DFT results

## BeSe2Zn [No. 156], -1.5% uniaxial strain along [0001]
GGA-PBEsol results
volume: 19.5 Å³/atom